formula & space group & theory & ΔEf [eV atom⁻¹] & measured \\
\hline
MnPt & P4/mmm & RPBE & -0.6 & - \\
half-Heusler TiPtSn & F-43m & BLYP & -0.8 & - \\
γ′-tetrairon nitride & Pm-3m & B3LYP & -0.1 & formation enthalpy -11.1 kJ/mol, or -0.023 eV/atom (γ', 298 K) \\
KInS2 & C2/c & r²SCAN+D3 & -1.2 & - \\
zero-dimensional perovskite tetracesium lead hexabromide & - & r²SCAN0 & -1.9 & - \\
titanium beryllide & I4/mmm & BLYP & -0.1 & - \\
diyttrium carbide electride & - & BLYP & -0.4 & - \\
Sr2YNbO6 & P21/c & PBE0 & -3.2 & - \\
K3SbS4 & Cmc21 & r²SCAN+rVV10 & -1.1 & - \\
Ba2B10O17 & P-1 & rVV10 & -2.7 & - \\
GdAlO3 perovskite & Pnma & r²SCAN0 & -3.6 & formation enthalpy -1785 kJ/mol (perovskite, 298 K) \\
C15 CaAl2 & Fd-3m & PBE0 & -0.3 & formation enthalpy -100 kJ/mol \\